| Formula | Space group | System | Functional | Remark | Result |
|---|---|---|---|---|---|
| Y₃Na₃Se₅S | Cm, #8 | at p = 2 GPa | r²SCAN | - | lowest zone-center optical phonon frequency (negative if imaginary) 87.19 cm-1; orientationally averaged electronic relative permittivity ε_r,∞ 5.394; isotropically averaged refractive index n(λ → ∞) 2.323 |
| YAuAl | F-43m | - | r²SCAN | - | lowest zone-center optical phonon frequency (negative if imaginary) 132.3 cm-1 |
| CdSnGa4O8 | F-43m | - | GFN1-xTB (tight binding) | - | lowest zone-center optical phonon frequency (negative if imaginary) 69.31 cm-1 |
| Li₂O | Pn-3m, #224 | - | GGA-PBE | doubtful | lowest zone-center optical phonon frequency (negative if imaginary) 21.94 cm-1 |